Computed values

1. magnesium vanadium fluoride (MgV2F6) (space group #12): HSE06+D3(BJ) (remark: not the ground state) calculated band gap 3.56 eV
2. Na6Ga2As3P (space group #8): DFT-LDA (remark: doubtful: it relaxed to a cell whose proportions differ from the given one's by over 8%) volume 22.2 Å³/atom
3. Sn9Si (space group R3m), +1% biaxial strain in the (0001) plane: r2SCAN meta-GGA strain normal to the (0001) plane -0.474 %
4. lanthanum nickel indium silicide (LaNiIn2Si) (space group #44), on the lattice of LaPdIn2Si: HISS density of states within about 0.2 eV of the Fermi level 0.198 states/eV per atom
5. Cu2CdSiS2Te2 (space group #5): MACE-MPA-0 (machine-learned potential) shear modulus (Hill average) 20.12 GPa, Young's modulus (Hill average) 53.51 GPa, highest zone-centre vibration of the computed cell 405.3 cm⁻¹, Poisson's ratio (Hill average) 0.330, longitudinal speed of sound in a polycrystal 3.958 km/s, transverse speed of sound in a polycrystal 1.994 km/s
6. Zr4S2Se5Te (space group #156): DFT-LDA calculated band gap 0.00 eV
7. Cs4Cu3Ag intermetallic (space group #25): HSEsol+SOC volume 39.5 Å³/atom
8. W2SnMoS8 (space group P3m1): rVV10 formation energy -0.66 eV/atom